First-principles data

amorphous InGaZnO4 of low density (5.53 g/cm³), O atom (bonded to 2 In and 1 Ga; 3.36 Å from the defect) at an O vacancy holding two H (charge 0; as two H on metals; the missing O was bonded to 1 In and 2 Ga; nearest metals Ga at 1.6 Å, In at 2.2 Å, Ga at 2.5 Å, Zn at 2.9 Å and Ga at 3.6 Å) | HSE06 on r²SCAN geometries (remark: such values missed their lab check; a learned potential made the glass) | quadrupole coupling C_Q of ¹⁷O: 4.95 MHz
amorphous In-Ga-Zn oxide (In:Ga:Zn = 1:1:4), O atom (bonded to 1 In, 1 Ga and 1 Zn; 2.44 Å from the defect) at interstitial H (charge -1; as a hydroxyl; nearest metals Zn at 2.4 Å, Zn at 2.4 Å, Ga at 3.1 Å, In at 3.4 Å and Ga at 3.4 Å) | LAK on r²SCAN geometries (remark: such values missed their lab check; a learned potential made the glass; metals trap two of the electrons, and in HSE06 such forms are almost never as stable as charge +1) | quadrupole coupling C_Q of ¹⁷O: 4.35 MHz
non-crystalline In-Zn oxide of metal composition In:Zn = 1:5, O atom (bonded to 4 Zn; 3.30 Å from the defect) at interstitial H (charge -1; as a hydroxyl; nearest metals Zn at 2.4 Å, Zn at 2.4 Å, Zn at 2.6 Å, Zn at 2.8 Å and Zn at 2.9 Å) | LAK on r²SCAN geometries (remark: such values missed their lab check; a learned potential made the glass; it may ionize in a larger cell; metals trap two of the electrons, and in HSE06 such forms are almost never as stable as charge +1; includes a lasting rearrangement of the glass) | quadrupole coupling C_Q of ¹⁷O: 1.06 MHz
non-crystalline In-Ga oxide of metal composition In:Ga = 1:1, O atom (bonded to 4 In; 3.23 Å from the defect) at an O vacancy holding one H (charge +1; as H on metal; the missing O was bonded to 2 In and 1 Ga; nearest metals In at 1.8 Å, In at 2.0 Å, Ga at 2.8 Å, In at 3.6 Å and Ga at 3.7 Å) | HSE06 on r²SCAN geometries (remark: such values missed their lab check; a learned potential made the glass; includes a lasting rearrangement of the glass) | quadrupole coupling C_Q of ¹⁷O: -3.74 MHz
amorphous mixed oxide of indium, gallium and zinc in the atomic proportions 4:2:3, O atom (bonded to 4 In at 2.15 to 2.30 Å), defect-free, quenched sample 6 | HSE06 on r²SCAN geometries (remark: such values missed their lab check; a learned potential made the glass) | quadrupole coupling C_Q of ¹⁷O: 2.48 MHz
non-crystalline Ga-Zn oxide of metal composition Ga:Zn = 1:5, O atom (bonded to 1 Ga and 2 Zn; 2.60 Å from the defect) at an O vacancy holding two H (charge +2; as one H on metal and a hydroxyl; the missing O was bonded to 4 Zn; nearest metals Zn at 2.1 Å, Zn at 2.2 Å, Zn at 2.3 Å, Zn at 2.8 Å and Zn at 3.7 Å) | HSE06 on r²SCAN geometries (remark: such values missed their lab check; a learned potential made the glass) | quadrupole coupling C_Q of ¹⁷O: 4.53 MHz
amorphous In-Ga-Zn oxide (In:Ga:Zn = 1:3:2), O atom (bonded to 2 In, 1 Ga and 1 Zn at 1.87 to 2.40 Å), defect-free, quenched sample 3 | LAK on r²SCAN geometries (remark: such values missed their lab check; a learned potential made the glass) | quadrupole coupling C_Q of ¹⁷O: -2.09 MHz
non-crystalline Ga-Zn oxide of metal composition Ga:Zn = 1:2, O atom (bonded to 4 Zn; 2.70 Å from the defect) at an O vacancy holding two H (charge +2; as one H on metal and a hydroxyl; the missing O was bonded to 1 Ga and 3 Zn; nearest metals Ga at 1.9 Å, Zn at 1.9 Å, Zn at 2.1 Å, Zn at 2.8 Å and Zn at 3.3 Å) | r2SCAN meta-GGA (remark: such values missed their lab check; a learned potential made the glass) | quadrupole coupling C_Q of ¹⁷O: 3.48 MHz | field-gradient asymmetry η: 0.52
non-crystalline In-Ga oxide of metal composition In:Ga = 3:1, O atom (bonded to 4 In; 3.01 Å from the defect) at an O vacancy (charge +2; the missing O was bonded to 3 In; nearest metals In at 2.2 Å, In at 2.3 Å, In at 2.3 Å, In at 3.6 Å and In at 3.6 Å) | HSE06 on r²SCAN geometries (remark: such values missed their lab check; a learned potential made the glass) | quadrupole coupling C_Q of ¹⁷O: 3.28 MHz
amorphous mixed oxide of indium, gallium and zinc in the atomic proportions 3:1:2, O atom (bonded to 1 In, 2 Ga and 1 Zn; 3.76 Å from the defect) at interstitial H (charge +1; as a hydroxyl; nearest metals In at 2.6 Å, In at 2.7 Å, Ga at 2.9 Å, In at 3.0 Å and Ga at 3.1 Å) | LAK on r²SCAN geometries (remark: such values missed their lab check; a learned potential made the glass; the sign means little, as η is near 1) | quadrupole coupling C_Q of ¹⁷O: -2.95 MHz
amorphous mixed oxide of indium, gallium and zinc in the atomic proportions 2:1:3, O atom (bonded to 1 In, 2 Ga and 1 Zn; 2.77 Å from the defect) at an O vacancy holding one H (charge +1; as H on metal; the missing O was bonded to 2 In and 1 Zn; nearest metals Zn at 1.8 Å, In at 2.0 Å, In at 2.3 Å, In at 3.3 Å and Zn at 3.5 Å) | LAK on r²SCAN geometries (remark: such values missed their lab check; a learned potential made the glass) | quadrupole coupling C_Q of ¹⁷O: 4.04 MHz
amorphous mixed oxide of indium, gallium and zinc in the atomic proportions 1:3:6, O atom (bonded to 1 Ga and 3 Zn; 2.52 Å from the defect) at an O vacancy holding one H (charge -1; as H on metal; the missing O was bonded to 1 Ga and 3 Zn; nearest metals Zn at 1.4 Å, Zn at 1.4 Å, Zn at 1.6 Å, Zn at 3.4 Å and Zn at 3.4 Å) | LAK on r²SCAN geometries (remark: such values missed their lab check; a learned potential made the glass; metals trap two of the electrons, and in HSE06 such forms are almost never as stable as charge +1; the sign means little, as η is near 1) | quadrupole coupling C_Q of ¹⁷O: 3.15 MHz
amorphous mixed oxide of indium, gallium and zinc in the atomic proportions 4:1:1, O atom (bonded to 2 In and 1 Ga; 3.99 Å from the defect) at interstitial H (charge +1; as a hydroxyl; nearest metals In at 2.4 Å, In at 2.6 Å, In at 2.7 Å, Zn at 2.7 Å and In at 3.1 Å) | LAK on r²SCAN geometries (remark: such values missed their lab check; a learned potential made the glass) | quadrupole coupling C_Q of ¹⁷O: 4.05 MHz
amorphous In-Ga-Zn oxide (In:Ga:Zn = 1:1:2), O atom (bonded to 1 In, 1 Ga and 1 Zn; 2.86 Å from the defect) at an O vacancy holding one H (charge +1; as H on metal; the missing O was bonded to 2 Ga and 1 Zn; nearest metals Ga at 1.7 Å, Ga at 1.9 Å, Zn at 2.0 Å, In at 3.2 Å and Zn at 3.4 Å) | HSE06 on r²SCAN geometries (remark: such values missed their lab check; a learned potential made the glass) | quadrupole coupling C_Q of ¹⁷O: 5.72 MHz
non-crystalline In-Zn oxide of metal composition In:Zn = 1:1, O atom (bonded to 3 In and 1 Zn; 3.39 Å from the defect) at interstitial H (charge -1; as a hydroxyl; nearest metals In at 2.6 Å, In at 2.6 Å, Zn at 2.7 Å, In at 2.7 Å and In at 2.9 Å) | LAK on r²SCAN geometries (remark: such values missed their lab check; a learned potential made the glass; it may ionize in a larger cell; metals trap two of the electrons, and in HSE06 such forms are almost never as stable as charge +1) | quadrupole coupling C_Q of ¹⁷O: 2.01 MHz
glassy In₂O₃, O atom (bonded to 3 In; to 4 In without the defect; 1.48 Å from the defect) at an O vacancy (charge +2; the missing O was bonded to 4 In; nearest metals In at 2.2 Å, In at 2.3 Å, In at 2.3 Å, In at 2.7 Å and In at 3.6 Å) | LAK on r²SCAN geometries (remark: such values missed their lab check; a learned potential made the glass; includes a lasting rearrangement of the glass) | quadrupole coupling C_Q of ¹⁷O: 2.92 MHz
amorphous In-Ga-Zn oxide (In:Ga:Zn = 5:1:3), O atom (bonded to 2 In and 2 Zn; 3.74 Å from the defect) at an O vacancy holding one H (charge -1; as H on metal; the missing O was bonded to 1 Ga and 2 Zn; nearest metals In at 1.6 Å, In at 1.8 Å, Zn at 1.9 Å, Zn at 3.5 Å and In at 3.6 Å) | r2SCAN meta-GGA (remark: such values missed their lab check; a learned potential made the glass; it may ionize in a larger cell; metals trap two of the electrons, and in HSE06 such forms are almost never as stable as charge +1) | quadrupole coupling C_Q of ¹⁷O: -1.63 MHz | field-gradient asymmetry η: 0.41
non-crystalline In-Ga oxide of metal composition In:Ga = 1:5, O atom (bonded to 1 In and 2 Ga; 3.48 Å from the defect) at an O vacancy holding two H (charge 0; as two H on metals; the missing O was bonded to 3 Ga; nearest metals Ga at 2.0 Å, Ga at 2.0 Å, Ga at 2.5 Å, Ga at 3.2 Å and Ga at 3.6 Å) | r2SCAN meta-GGA (remark: such values missed their lab check; a learned potential made the glass) | quadrupole coupling C_Q of ¹⁷O: 6.10 MHz | field-gradient asymmetry η: 0.10
amorphous In-Zn oxide (In:Zn = 1:3), O atom (bonded to 1 In and 2 Zn at 1.87 to 2.01 Å), defect-free, quenched sample 1 | r2SCAN meta-GGA (remark: such values missed their lab check; a learned potential made the glass) | quadrupole coupling C_Q of ¹⁷O: 5.16 MHz | field-gradient asymmetry η: 0.59
amorphous In-Ga-Zn oxide (In:Ga:Zn = 1:2:1), O atom (bonded to 2 In, 1 Ga and 1 Zn; 3.42 Å from the defect) at interstitial H (charge +1; as a hydroxyl; nearest metals Zn at 2.4 Å, Zn at 2.5 Å, Zn at 2.7 Å, Ga at 3.1 Å and Ga at 3.1 Å) | HSE06 on r²SCAN geometries (remark: such values missed their lab check; a learned potential made the glass; the sign means little, as η is near 1) | quadrupole coupling C_Q of ¹⁷O: -3.02 MHz
amorphous In-Ga-Zn oxide (In:Ga:Zn = 2:1:1), O atom (bonded to 2 In and 1 Ga at 1.91 to 2.23 Å), defect-free, quenched sample 1 | LAK on r²SCAN geometries (remark: such values missed their lab check; a learned potential made the glass) | quadrupole coupling C_Q of ¹⁷O: 3.83 MHz
amorphous Ga2O3, O atom (bonded to 3 Ga; 3.67 Å from the defect) at an O vacancy (charge +2; the missing O was bonded to 3 Ga; nearest metals Ga at 1.9 Å, Ga at 2.0 Å, Ga at 2.1 Å, Ga at 2.7 Å and Ga at 2.9 Å) | LAK on r²SCAN geometries (remark: such values missed their lab check; a learned potential made the glass) | quadrupole coupling C_Q of ¹⁷O: 5.16 MHz
non-crystalline In-Zn oxide of metal composition In:Zn = 2:1, O atom (bonded to 2 In and 1 Zn; 3.29 Å from the defect) at an O vacancy holding one H (charge +1; as H on metal; the missing O was bonded to 3 In; nearest metals In at 1.8 Å, In at 2.1 Å, In at 3.5 Å, In at 3.6 Å and In at 3.6 Å) | HSE06 on r²SCAN geometries (remark: such values missed their lab check; a learned potential made the glass; includes a lasting rearrangement of the glass) | quadrupole coupling C_Q of ¹⁷O: 5.33 MHz
amorphous mixed oxide of indium, gallium and zinc in the atomic proportions 5:1:6, O atom (bonded to 2 In, 1 Ga and 1 Zn; 3.85 Å from the defect) at interstitial H (charge -1; as a hydroxyl; nearest metals Zn at 2.1 Å, In at 2.4 Å, Zn at 2.5 Å, Zn at 2.6 Å and Zn at 2.9 Å) | r2SCAN meta-GGA (remark: such values missed their lab check; a learned potential made the glass; the structure isn't a minimum in HSE06; it may ionize in a larger cell; metals trap two of the electrons, and in HSE06 such forms are almost never as stable as charge +1; includes a lasting rearrangement of the glass) | quadrupole coupling C_Q of ¹⁷O: -2.80 MHz | field-gradient asymmetry η: 0.36